Calculated properties

Formula	Space group	Case	Functional	Remark	Result
2H-MoSe2	P63/mmc	Be on Mo's site, with the pure elements as reservoirs	r2SCAN+rVV10 with HSE06 band edges	not checked against measurements	defect formation energy at mid-gap 3.89 eV; energetically most favorable charge state, Fermi level halfway between VBM and CBM -1 e
Mg3CdTe4	P-43m, no. 215	Hf on the Mg site, ordered compound, μi set to the pure elements	HSE06	a hybrid suits this metal reservoir poorly; not checked against measurements	defect formation energy at mid-gap 1.86 eV; energetically most favorable charge state, Fermi level halfway between VBM and CBM 2 e; formation energy at the VBM for charge state +2 -0.90 eV; formation energy at the VBM for charge state +1 0.52 eV; formation energy at the VBM for charge state 0 2.82 eV; formation energy at the VBM for charge state -1 5.41 eV
HfZrO4	P21	Ba on Hf's site, an ordered alloy, with the pure elements as reservoirs	rev-vdW-DF2 with HSE06 band edges	not converged with the cell's size; not checked against measurements	defect formation energy at mid-gap 5.39 eV; energetically most favorable charge state, Fermi level halfway between VBM and CBM -2 e
cubic strontium titanate	-	vanadium on the Sr site, chemical potentials referenced to the elemental phases	r2SCAN with HSE06 band edges	not checked against measurements	defect formation energy at mid-gap 1.91 eV; energetically most favorable charge state, Fermi level halfway between VBM and CBM 3 e
ZrSiO4	I41/amd	Cr on Zr's site, with the pure elements as reservoirs	r2SCAN with HSE06 band edges	not checked against measurements	defect formation energy at mid-gap 6.25 eV; energetically most favorable charge state, Fermi level halfway between VBM and CBM -1 e
MgZn3Se4	P-43m, no. 215	Ru on the Zn site, ordered compound, μi set to the pure elements	HSE06	a hybrid suits this metal reservoir poorly; not checked against measurements	defect formation energy at mid-gap 2.77 eV; energetically most favorable charge state, Fermi level halfway between VBM and CBM 0.00 e; formation energy at the VBM for charge state +2 1.53 eV; formation energy at the VBM for charge state +1 1.94 eV; formation energy at the VBM for charge state 0 2.77 eV; formation energy at the VBM for charge state -1 4.83 eV
Ga7AlAs8	F-43m, no. 216	Zr on the Ga site, ordered alloy, Wyckoff 24g, coordinated by 4 As at an average 2.46 Å, chemical potentials set to the elemental phases (all Δμ = 0)	HSE06	a hybrid suits this metal reservoir poorly; not checked against measurements	defect formation energy at mid-gap 0.63 eV; energetically most favorable charge state, Fermi level halfway between VBM and CBM 1 e; formation energy at the VBM for charge state +1 -0.12 eV; formation energy at the VBM for charge state 0 0.96 eV
Al4Sb3As	P-43m, no. 215	Te on the Sb site, ordered compound, μi set to the pure elements	HSE06	not checked against measurements	defect formation energy at mid-gap -0.25 eV; energetically most favorable charge state, Fermi level halfway between VBM and CBM 1 e; formation energy at the VBM for charge state +1 -0.96 eV
Al2SbAs	P-4m2, no. 115	Nb on the Al site, ordered compound, μi set to the pure elements	rev-vdW-DF2 with HSE06 band edges	not checked against measurements	defect formation energy at mid-gap 2.49 eV; energetically most favorable charge state, Fermi level halfway between VBM and CBM 0.00 e
dysprosium oxide	Ia-3, no. 206	interstitial Cl atom, under the most favourable growth conditions for the dopant, Δμ_Cl = -1.25 eV relative to the elemental phase	r2SCAN with HSE06 band edges	a lower state may be missing; the guest may have taken a host atom's site; the guest's 4f shell is frozen; not checked against measurements	defect formation energy at mid-gap 2.62 eV
MgZnO2	Pmc2_1, no. 26	interstitial Cu atom, ordered compound, μi set to the pure elements	rev-vdW-DF2 with HSE06 band edges	a lower state may be missing; not checked against measurements	defect formation energy at mid-gap 2.22 eV; energetically most favorable charge state, Fermi level halfway between VBM and CBM 1 e
In3AlAs4	P-43m, no. 215	Cd on the In site, ordered compound, μi set to the pure elements	r2SCAN+rVV10 with HSE06 band edges	not checked against measurements	defect formation energy at mid-gap 0.83 eV; energetically most favorable charge state, Fermi level halfway between VBM and CBM -1 e
1T-hafnium disulfide	-	Na on the Hf site, chemical potentials referenced to the elemental phases	rev-vdW-DF2 with HSE06 band edges	not checked against measurements	defect formation energy at mid-gap 4.56 eV; energetically most favorable charge state, Fermi level halfway between VBM and CBM -3 e
MgZnSe2	P-4m2, no. 115	Pd on the Mg site, ordered compound, μi set to the pure elements	rev-vdW-DF2 with HSE06 band edges	not checked against measurements	defect formation energy at mid-gap 3.62 eV; energetically most favorable charge state, Fermi level halfway between VBM and CBM 0.00 e
silicon carbodiimide nitride	Aea2, no. 41	Zn on the Si site, chemical potentials referenced to the elemental phases	HSE06	not checked against measurements	defect formation energy at mid-gap 3.80 eV; energetically most favorable charge state, Fermi level halfway between VBM and CBM -2 e; formation energy at the VBM for charge state -2 9.59 eV
zinc-blende cadmium telluride	-	Be on the Cd site, chemical potentials referenced to the elemental phases	HSE06	not checked against measurements	defect formation energy at mid-gap 0.43 eV; energetically most favorable charge state, Fermi level halfway between VBM and CBM 0.00 e; formation energy at the VBM for charge state 0 0.43 eV